| Compound | Symmetry | System | Functional | Remark | Result |
|---|---|---|---|---|---|
| magnesium and tin co-doped AlN, rocksalt phase, at 16.7% and 16.7% of the cation sites, respectively | - | fully relaxed, single Al$_{32}$Mg$_8$Sn$_8$N$_{48}$ SQS | r2SCAN+rVV10 | not checked against measurements | cell length a 4.188 Å |
| the aqueous cleavage of the Si-Si bond of Si(SiH3)(OH)2-SiH3 (a cluster model of silicon) by water | - | 4 further explicit waters, in pure water, direct path with no adduct | PBE0-D3(BJ)/SMD//B3LYP-D4 | this method missed its lab check; the change with temperature is unreliable | log10 of the pseudo-first-order Eyring rate constant per bond in s⁻¹ at 80 °C in pure water -1.2; log10 of the pseudo-first-order Eyring rate constant per bond in s⁻¹ at 160 °C in pure water -0.5 |
| Ge(111):H with one H on every atop site | - | band of the bend of GeH bonded to three Ge (8 modes per cell) at the reacting site after the step Ge-H* + Hf(NMe2)4 → Ge-Hf(NMe2)3* + HNMe2, cell covering 1.2 square nanometres | rev-vdW-DF2 | not checked against measurements; the product may have lower forms | IR intensity per cell from the dynamic dipole normal to the surface 0.1 km/mol |
| Si$_2$H$_6$ adsorbate on tetragonal MoSi$_2$(112) (Si termination) precovered with (CH$_3$)$_3$CN at 2.4 nm⁻² | - | 1.65 nm² of surface per periodic cell | RPBE//rev-vdW-DF2 | the same calculation in rev-vdW-DF2 missed its lab check on clean surfaces | adsorption energy E$_{ads}$ (negative = bound) 0.22 eV |
| monoclinic ZrO$_2$ | - | Hf$_{Zr}$-O$_{i}$ associate, charge -1, spin 1/2, about C1 symmetry, nucleus: O with 3 Zr at 2.05 to 2.16 Å, 2.51 Å from the atom with the most spin | PBEsol on HSE06 geometries | this charge is never the stable one; the sign means little, as η is near 1 | quadrupolar coupling constant χ of oxygen-17 0.65 MHz |
| amorphous indium-zinc oxide (1:3 In:Zn) | - | H atom (neighbours Zn at 1.62 Å (which has 3 O), Zn at 1.87 Å (4 O), In at 2.32 Å (4 O); nearest O at 2.47 and 2.60 Å) at an O vacancy holding one H (charge -1; as H on metal; the missing O was bonded to 2 In and 1 Zn; nearest metals Zn at 1.9 Å, In at 2.1 Å, In at 2.2 Å, Zn at 2.6 Å and Zn at 2.9 Å) | LAK on r2SCAN geometries | such values missed their lab check, which had only other elements; a learned potential made the glass; it may ionize in a larger cell; metals trap two of the electrons, and in HSE06 such forms are almost never as stable as charge +1 | ²H quadrupolar coupling constant (C_Q) 0.063 MHz; asymmetry η$_Q$ of the quadrupole coupling tensor 0.32 |
| diamond cubic Si | - | In$_{Si}$-Cr$_{i}$ associate, charge +1, spin 2, about Cs symmetry, nucleus: Si with 3 Si at 2.34 to 2.37 Å, 1 In at 2.58 Å and 1 Cr at 2.85 Å, 2.85 Å from the atom with the most spin | DD-PBE0 on HSE06 geometries | - | net spin within the atom's Voronoi cell 0.060 electrons |
| the gas-phase protolysis W(CH3)5F + HF → W(CH3)4F2 + CH4 | - | - | ωB97X-D3(BJ) | - | entropy of reaction at 298 K and 1 bar -7.7 J/(mol K); zero-point energy correction to the reaction enthalpy 4.8 kJ/mol |
| α-Al$_2$O$_3$(0001) hydroxylated to 15.3 bridging OH/nm² | - | reaction O-SiH(NMe2)2* + H2O → O-SiH(NMe2)(OH)* + HNMe2 (co-reactant's ligand exchange; following O-H* + SiH(NMe2)3 → O-SiH(NMe2)2* + HNMe2; the grafted Si is bonded to one O of the surface), calculated in a cell of 1.37 square nanometers | RPBE//r2SCAN+rVV10 | r2SCAN+rVV10 missed its lab check on barriers; a higher saddle may lie on the way | energy barrier relative to the adsorbed reactants 1.88 eV; transition-state energy relative to the separated reactants 1.61 eV; reverse barrier height measured from the adsorbed product state 2.69 eV |
| monoclinic HfO$_2$ | P2$_1$/c, monoclinic | La$_{Hf}$-Ta$_{Hf}$ associate, charge +1, spin 1/2, about C1 symmetry, nucleus: Ta with 7 O at 1.89 to 2.23 Å, part of the defect, 3.91 Å from the atom with the most spin | hybrid DFT (HSE06) | transition-metal guests' couplings missed their lab check; the PAW potential made test molecules' isotropic parts too large; the isotropic part lacks core polarization; in a test radical the isotropic part was over 25% off the all-electron value | principal ¹⁸¹Ta HFCC (lowest in magnitude) -0.37 MHz; principal ¹⁸¹Ta HFCC (second largest in magnitude) -0.59 MHz; ¹⁸¹Ta hyperfine tensor principal value of largest magnitude -0.72 MHz |
| formation of N(CH3)2* and NH2* from (CH3)2NNH2* on rhodium (111) precovered with CO at an areal density of 9.9 × 10¹⁴ cm⁻² | - | 1.01 nm² cell | harmonic transition-state theory on r2SCAN+rVV10//rev-vdW-DF2 | the same calculation in rev-vdW-DF2 missed its lab check on clean surfaces' barriers; the surface itself rearranges; the energy of spin polarization is rev-vdW-DF2's; the layer rearranges into a higher form than its reference, and a lower one may exist; any barrier to entering the layer is left out; the saddle is mainly another motion than the bond's breaking; the slab's lower magnetic state isn't used; may be too fast, as any rise to the separated fragments isn't counted | decadic logarithm of the reactive sticking coefficient at 300 °C in the absence of blocking by the layer -2.7 |
| low-cristobalite SiO$_2$ (101) facet terminated by single silanols at 4.9/nm² | - | N atom (in C10H26MoN3O; bonded to C and Mo) of the adsorbed product of the step O-Mo(NtBu)2(NMe2)* + H2O → O-Mo(NtBu)(NHtBu)(NMe2)(OH)* (earlier: Mo(NtBu)2(NMe2)2 binds at O-H and loses NMe2 as HNMe2), surface coverage 0.61 nm⁻² | r2SCAN ΔSCF on r2SCAN+rVV10 geometries | not checked against measurements; the product may have lower forms | core-level N 1s binding-energy shift (relative to N bonded to C and Mo in gaseous Mo(NtBu)2(NMe2)2) 1.68 eV; initial-state part of the N 1s shift (relative to N bonded to C and Mo in gaseous Mo(NtBu)2(NMe2)2) 2.19 eV; final-state (screening) part of the N 1s shift (relative to N bonded to C and Mo in gaseous Mo(NtBu)2(NMe2)2) -0.51 eV |